monoclinic intermetallic Au3Ag4In5 (space group Cm, No. 8)
functional: DFT-r2SCAN
average distance between Au and its 9 nearest neighbours: 2.908 Å

orthorhombic Ga2NP (space group Pmn21, No. 31), (100) face, 3.5 Å film
functional: DFT-PBEsol
avg. NN distance r_NN: 1.946 Å
vertical distance between the film's topmost and bottommost nuclei: 2.721 Å
minimum atomic pair distance r_min: 1.834 Å